{"formula": "Ag₂In₃Sr₃", "sg": "Cmcm", "xc": "r2SCAN", "reflectance at 450 nm [%]": 49, "reflectance at 550 nm [%]": 60, "reflectance at 633 nm [%]": 62, "reflectance at 650 nm [%]": 62}
{"formula": "Ba₂InNRh", "sg": "P4/mmm", "xc": "r²SCAN+rVV10", "reflectance at 450 nm [%]": 48, "reflectance at 550 nm [%]": 51, "reflectance at 633 nm [%]": 55, "reflectance at 650 nm [%]": 55}
{"formula": "MoNbZr", "sg": "I4mm", "xc": "r2SCAN", "reflectance at 450 nm [%]": 59, "reflectance at 550 nm [%]": 61, "reflectance at 633 nm [%]": 61, "reflectance at 650 nm [%]": 61}
{"formula": "Fe2Ni", "sg": "Cmcm", "xc": "r2SCAN", "reflectance at 450 nm [%]": 55, "reflectance at 550 nm [%]": 57, "reflectance at 633 nm [%]": 56, "reflectance at 650 nm [%]": 56}
{"formula": "AgMgTe₂", "sg": "Amm2", "xc": "r²SCAN+rVV10", "reflectance at 450 nm [%]": 19, "reflectance at 550 nm [%]": 22, "reflectance at 633 nm [%]": 38, "reflectance at 650 nm [%]": 42}
{"formula": "Ni₃RhTi₄", "sg": "R3̄m", "xc": "r2SCAN", "reflectance at 450 nm [%]": 51, "reflectance at 550 nm [%]": 41, "reflectance at 633 nm [%]": 37, "reflectance at 650 nm [%]": 38}
{"formula": "CaNbRu₂", "sg": "P4/mmm", "xc": "r2SCAN", "reflectance at 450 nm [%]": 47, "reflectance at 550 nm [%]": 56, "reflectance at 633 nm [%]": 53, "reflectance at 650 nm [%]": 53}
{"formula": "MgAu8In2", "sg": "C2/m", "xc": "r2SCAN", "reflectance at 450 nm [%]": 68, "reflectance at 550 nm [%]": 75, "reflectance at 633 nm [%]": 78, "reflectance at 650 nm [%]": 78}
{"formula": "AgPdS₄", "sg": "P2/c", "xc": "r2SCAN", "reflectance at 450 nm [%]": 26, "reflectance at 550 nm [%]": 33, "reflectance at 633 nm [%]": 33, "reflectance at 650 nm [%]": 34}
{"formula": "In₁₂La₄Pd", "sg": "Im3̄m", "xc": "r2SCAN", "reflectance at 450 nm [%]": 63, "reflectance at 550 nm [%]": 69, "reflectance at 633 nm [%]": 70, "reflectance at 650 nm [%]": 70}
{"formula": "Al₅Pd₂Sr", "sg": "Immm", "xc": "r2SCAN", "reflectance at 450 nm [%]": 57, "reflectance at 550 nm [%]": 53, "reflectance at 633 nm [%]": 56, "reflectance at 650 nm [%]": 56}
{"formula": "BaBi₅", "sg": "Immm", "xc": "r²SCAN+rVV10", "reflectance at 450 nm [%]": 65, "reflectance at 550 nm [%]": 69, "reflectance at 633 nm [%]": 68, "reflectance at 650 nm [%]": 68}
{"formula": "cubic titanium disulfide", "sg": "Fd3̄m", "xc": "r2SCAN", "reflectance at 450 nm [%]": 25, "reflectance at 550 nm [%]": 31, "reflectance at 633 nm [%]": 51, "reflectance at 650 nm [%]": 50}
{"formula": "I₃La₃Ru", "sg": "P2₁/m", "xc": "r²SCAN+rVV10", "reflectance at 450 nm [%]": 30, "reflectance at 550 nm [%]": 27, "reflectance at 633 nm [%]": 26, "reflectance at 650 nm [%]": 25}
{"formula": "BiNi₂Sc₂", "sg": "P4/mbm", "xc": "r2SCAN", "reflectance at 450 nm [%]": 52, "reflectance at 550 nm [%]": 54, "reflectance at 633 nm [%]": 58, "reflectance at 650 nm [%]": 59}
{"formula": "iron trialuminide", "sg": "Cmcm", "xc": "r2SCAN", "reflectance at 450 nm [%]": 43, "reflectance at 550 nm [%]": 43, "reflectance at 633 nm [%]": 41, "reflectance at 650 nm [%]": 41}
{"formula": "Mg2Rh3Sn2", "sg": "R3m", "xc": "r2SCAN", "reflectance at 450 nm [%]": 43, "reflectance at 550 nm [%]": 55, "reflectance at 633 nm [%]": 60, "reflectance at 650 nm [%]": 61}
{"formula": "TiNb4B6", "sg": "Cmmm", "xc": "r2SCAN", "reflectance at 450 nm [%]": 46, "reflectance at 550 nm [%]": 48, "reflectance at 633 nm [%]": 52, "reflectance at 650 nm [%]": 53}
{"formula": "B₄Ir₃Pd₂Y₂", "sg": "Fmmm", "xc": "r2SCAN", "reflectance at 450 nm [%]": 37, "reflectance at 550 nm [%]": 46, "reflectance at 633 nm [%]": 51, "reflectance at 650 nm [%]": 51}
{"formula": "FePdPtRh", "sg": "I4̄m2", "xc": "r2SCAN", "reflectance at 450 nm [%]": 68, "reflectance at 550 nm [%]": 67, "reflectance at 633 nm [%]": 68, "reflectance at 650 nm [%]": 68}
{"formula": "Fe₂TaTi₃", "sg": "P4/mmm", "xc": "r2SCAN", "reflectance at 450 nm [%]": 53, "reflectance at 550 nm [%]": 54, "reflectance at 633 nm [%]": 56, "reflectance at 650 nm [%]": 56}
{"formula": "MnPtTi₂", "sg": "Fm3̄m", "xc": "r2SCAN", "reflectance at 450 nm [%]": 41, "reflectance at 550 nm [%]": 53, "reflectance at 633 nm [%]": 58, "reflectance at 650 nm [%]": 59}
{"formula": "Sc2W3Si4", "sg": "P21/c", "xc": "r2SCAN", "reflectance at 450 nm [%]": 47, "reflectance at 550 nm [%]": 48, "reflectance at 633 nm [%]": 53, "reflectance at 650 nm [%]": 53}
{"formula": "BaCd", "sg": "Pm3̄m", "xc": "r2SCAN", "reflectance at 450 nm [%]": 61, "reflectance at 550 nm [%]": 59, "reflectance at 633 nm [%]": 50, "reflectance at 650 nm [%]": 48}
{"formula": "Ca₃Cu₂In₉", "sg": "Immm", "xc": "r2SCAN", "reflectance at 450 nm [%]": 66, "reflectance at 550 nm [%]": 63, "reflectance at 633 nm [%]": 63, "reflectance at 650 nm [%]": 63}
{"formula": "MgCuIn", "sg": "Pnma", "xc": "r2SCAN", "reflectance at 450 nm [%]": 52, "reflectance at 550 nm [%]": 59, "reflectance at 633 nm [%]": 73, "reflectance at 650 nm [%]": 75}
{"formula": "C₃Si₃Ti₄W₂", "sg": "C2/c", "xc": "r2SCAN", "reflectance at 450 nm [%]": 44, "reflectance at 550 nm [%]": 47, "reflectance at 633 nm [%]": 50, "reflectance at 650 nm [%]": 50}
{"formula": "Sr3Cu6Ga5", "sg": "Immm", "xc": "r2SCAN", "reflectance at 450 nm [%]": 50, "reflectance at 550 nm [%]": 61, "reflectance at 633 nm [%]": 62, "reflectance at 650 nm [%]": 63}
{"formula": "L21 Co₂HfSn", "xc": "r2SCAN", "reflectance at 450 nm [%]": 47, "reflectance at 550 nm [%]": 51, "reflectance at 633 nm [%]": 49, "reflectance at 650 nm [%]": 48}
{"formula": "Au₄InMgZn₂", "sg": "R3̄m", "xc": "r2SCAN", "reflectance at 450 nm [%]": 82, "reflectance at 550 nm [%]": 81, "reflectance at 633 nm [%]": 77, "reflectance at 650 nm [%]": 77}
{"formula": "AlSiSr", "sg": "I4₁md", "xc": "r2SCAN", "reflectance at 450 nm [%]": 38, "reflectance at 550 nm [%]": 37, "reflectance at 633 nm [%]": 38, "reflectance at 650 nm [%]": 39}
{"formula": "GaN₂Sc₄Si", "sg": "P6̄m2", "xc": "r2SCAN", "reflectance at 450 nm [%]": 48, "reflectance at 550 nm [%]": 53, "reflectance at 633 nm [%]": 53, "reflectance at 650 nm [%]": 53}